hexagonal BaRh3Sn2 (space group P6/mmm) by LDA (remark: doubtful: it includes the strain energy of another functional's geometry) => formation energy per atom -0.5 eV atom⁻¹
tetragonal RuPt4 (space group I4/m) by mBEEF => formation energy per atom 0.0 eV atom⁻¹
rhombohedral Sc2SnSe (space group R-3m) by LDA => formation energy per atom -1.2 eV atom⁻¹
VPt2Al (space group Fm-3m) by r²SCAN => formation energy per atom -0.7 eV atom⁻¹
cubic silver thiophosphate (space group P-43m) by PBEsol => formation energy per atom -0.2 eV atom⁻¹
monoclinic CsBeBr3 (space group C2/m) by r²SCAN => formation energy per atom -1.7 eV atom⁻¹
orthorhombic MgCu2SiS2Se2 (space group Fmm2) by SevenNet-0 (machine-learned potential) => formation energy per atom -0.6 eV atom⁻¹
hexagonal Pt3B (space group P6_322) by vdW-DF-cx => formation energy per atom -0.1 eV atom⁻¹
orthorhombic ordered HgS0.5Se0.25Te0.25 (space group Amm2) by r2SCAN+SOC => formation energy per atom -0.2 eV atom⁻¹
cubic nickel disilicide (space group Fm-3m) by PBEsol => formation energy per atom -0.5 eV atom⁻¹; vs lab value: formation enthalpy = -86.5 kJ/mol (298 K)
rhombohedral ordered MgS0.8Te0.2 (space group R3m) by PBEsol => formation energy per atom -1.3 eV atom⁻¹
tetragonal Cu3Ga (space group I4/mmm) by PBEsol => formation energy per atom -0.1 eV atom⁻¹
BaNaAuF6 (space group C2) by HSE06 => formation energy per atom -2.4 eV atom⁻¹
W5TiAl2 (space group P-4m2) by r2SCAN+SOC => formation energy per atom -0.1 eV atom⁻¹
monoclinic FeNi2Se4 (space group C2/m) by SevenNet-0 (machine-learned potential) => formation energy per atom -0.3 eV atom⁻¹
hexagonal NaBeAs (space group P-6m2) by mBEEF => formation energy per atom -0.5 eV atom⁻¹
orthorhombic KZnCl3 (space group Cmc2_1) by rVV10 => formation energy per atom -1.6 eV atom⁻¹
rhombohedral Rh2CoAl4 (space group R-3m) by MACE-MPA-0 (machine-learned potential) => formation energy per atom -0.8 eV atom⁻¹
tetragonal Sr2LaAgF8 (space group I4/mmm) by PET-MAD-S 1.6 (machine-learned potential) => formation energy per atom -3.8 eV atom⁻¹
orthorhombic YCoAl2 (space group Cmcm) by PBEsol => formation energy per atom -0.5 eV atom⁻¹
cubic ScTiRe4 (space group F-43m) by LDA (remark: doubtful: it includes the strain energy of another functional's geometry) => formation energy per atom -0.2 eV atom⁻¹
Ga3Al2Bi5 (space group C2) by r2SCAN+D4 => formation energy per atom 0.0 eV atom⁻¹
monoclinic Ga3AlN3As (space group Cm) by HSE06 => formation energy per atom -0.4 eV atom⁻¹
orthorhombic Ru2RhAg (space group Pmmm) by PBEsol => formation energy per atom 0.4 eV atom⁻¹